Simulation summary

Formula, Space group, System, Functional, Remark, Result
uranium cobalt silicide U2Co3Si, "P6_3/mmc, No. 194", -, DFT (PBEsol), -, average DOS within approximately ±0.4 eV of the Fermi level 1.571 states/eV per atom; spin polarization near the Fermi level 3.10 %; highest spin magnetic moment among all atomic sites 0.111 Bohr magnetons
calcium iron nickel silicide CaFeNiSi2, "I-4m2, No. 119", -, hybrid DFT (HSE06), -, average DOS within approximately ±0.4 eV of the Fermi level 0.277 states/eV per atom
Ti3VC2N2, "P4/mmm, No. 123", "Nb-for-vanadium substitution, 1 in every 4 substituted", SG4, -, average DOS within approximately ±0.4 eV of the Fermi level 0.414 states/eV per atom
4Hc-tantalum diselenide, "P6_3mc, No. 186", "Hf-for-Ta substitution (site 1 of 2), 1 in every 16 substituted", HSE06+D3(BJ), "doubtful: the cells may differ in a second way, such as a distortion that only some of them made, so their differences needn't come from the stated change", average DOS within approximately ±0.4 eV of the Fermi level 0.404 states/eV per atom
strontium calcium gold silicide SrCaAuSi3, "Fmmm, No. 69", "neutral Ca antisite on the Sr site, cell size N_atoms = 24", hybrid DFT (HSE06), -, average DOS within approximately ±0.4 eV of the Fermi level 0.144 states/eV per atom
Pt3TeSe2S3, "Cm, No. 8", -, r2SCAN+D3(BJ), -, average DOS within approximately ±0.4 eV of the Fermi level 0.176 states/eV per atom; alloy formation enthalpy from the Cm parent compounds Pt3TeS5 and Pt3TeSe5 -1.783 meV atom⁻¹
barium arsenide Ba4As, "Pm-3m, No. 221", "Ge-for-As substitution, 25% Ge substitution", DFT (LDA), doubtful, average DOS within approximately ±0.4 eV of the Fermi level 1.292 states/eV per atom
La5AuSn2 intermetallic, "Pbam, No. 55", "Sb-for-Sn substitution, 12.5% Sb substitution", r2SCAN+D3(BJ), -, average DOS within approximately ±0.4 eV of the Fermi level 0.914 states/eV per atom